Calculations on LiMnCrCl6 (#146) with r²SCAN yield a density ρ of 2.81 g/cm3 and a cohesive energy per atom of 3.44 eV/atom.

With r²SCAN, we obtain for Li2MnOSe (#51) a density ρ of 4.15 g/cm3, a decomposition energy ΔEd (compound minus competing phases) of -4 meV/atom and a cohesive energy per atom of 3.97 eV/atom.

With r2SCAN+U, we obtain for Ra2CoPdO4 (#139) a density ρ of 8.51 g/cm3 and a decomposition energy ΔEd (compound minus competing phases) of 76 meV/atom.

Calculations on LaMnSbO (P4/nmm) with r2SCAN+rVV10 yield a density ρ of 6.47 g/cm3, a decomposition energy ΔEd (compound minus competing phases) of -103 meV/atom and a cohesive energy per atom of 5.38 eV/atom.

With r²SCAN, we obtain for CsTl4BrCl4 (#164) a density ρ of 5.45 g/cm3 and a cohesive energy per atom of 2.88 eV/atom.

With r²SCAN, we obtain for CsCu3O2 (C2/c) a density ρ of 4.53 g/cm3 and a cohesive energy per atom of 3.80 eV/atom.

With r²SCAN, we obtain for EuWB4 (#65) a density ρ of 9.62 g/cm3, a decomposition energy ΔEd (compound minus competing phases) of 30 meV/atom, a cohesive energy per atom of 6.24 eV/atom and a total DOS at the Fermi energy of 0.46 per eV per atom.

Calculations on Cr3(PO4)2 (#5) with r2SCAN+U+rVV10 yield a density ρ of 3.94 g/cm3 and a decomposition energy ΔEd (compound minus competing phases) of 97 meV/atom.